First-principles data

When NbSeSH (space group #156) ((3,3) superlattice) is calculated with HSE06+D3(BJ), the calculated band gap is 1.89 eV.

We ran mTASK on AgCuZrS$_3$ (space group #63) and found that its calculated band gap is 1.18 eV.